| Formula | Symmetry | System | Functional | Remark | Result |
|---|---|---|---|---|---|
| Ni₂PdPtFe₄ | Cmmm | at 2.5 GPa | PBEsol+DMFT | - | largest persistent d-electron local moment in the paramagnet 2.343 Bohr magnetons; largest instantaneous d-shell magnetic moment 2.654 Bohr magnetons |
| Mn₄PtFe₄ | I4/mmm | - | mBEEF | - | DOS within ~0.2 eV of E_F 0.532 states/eV per atom; electron spin polarization in an energy window around E_F -41.54 %; highest spin moment of any atom 3.811 Bohr magnetons |
| BaAl2Ga2O7 | P63/m | at 6 GPa | r2SCAN+rVV10+SOC | - | m_h* (harmonic average over directions) 2.159 mₑ |
| V2Au | C2/m | +0.5% biaxial strain in the (100) plane | HSE06 | - | V/N 14.6 A^3/atom |
| VMgO₃ | Cmcm | -1% biaxial strain in the (010) plane | r2SCAN | - | maximum first-shell bond length around oxygen 2.030 Å; perpendicular strain ε_⊥ along the (010) normal 0.845 % |
| VGaMn₃Se₈ | R3m | - | r2SCAN-L | doubtful | DOS within ~0.4 eV of E_F 0.354 states/eV per atom; electron spin polarization in an energy window around E_F 24.40 %; highest spin moment of any atom 2.806 Bohr magnetons |
| SnPt3S3Se5 | Pm | +2% biaxial strain in the (001) plane, other dimensions held | HSE06+D3(BJ) | - | calculated lowest direct band-gap energy E_dir 1.231 eV |
| TiBi₂CaO₆ | P6̄m2 | - | SevenNet-l3i5 (machine-learned potential) | without LO-TO splitting | highest Γ-point phonon frequency 685 cm^-1 |
| In₂Ni₂LaMg | P3̄m1 | - | LAK | - | DOS within ~0.2 eV of E_F 0.734 states/eV per atom |
| SiC₂N₄ | Pn3̄m | +2.4% biaxial strain in the (111) plane | LDA | - | calculated lowest direct band-gap energy E_dir 4.199 eV |
| Sn₄Cu₄Pt₃NiSc₄ | P4̄3m | - | WC | - | DOS within ~0.4 eV of E_F 0.376 states/eV per atom |
| Cu₈V | I4/mmm | +4.5% uniaxial strain along [001], other dimensions held | HSE06 | not the ground state | DOS within ~0.2 eV of E_F 0.275 states/eV per atom; electron spin polarization in an energy window around E_F 6.34 %; highest spin moment of any atom 2.369 Bohr magnetons |
| Hf₃Ba₄O₁₀ | I4/mmm | -3% uniaxial strain along [001] | PBEsol | - | uniaxial stress σ (positive in tension) -7.965 GPa |
| BiGa₂MnO₈ | Cmmm | - | r2SCAN | - | E_f -1.53 eV per atom |
| YLaSiN₂O₂ | P3m1 | on the lattice of LaYCN2O2 | DD-r2SCANH | - | calculated lowest direct band-gap energy E_dir 2.477 eV |
| Ga₂MnV₃C₂ | P6̄m2 | - | PBEsol | - | V/N 11.5 A^3/atom |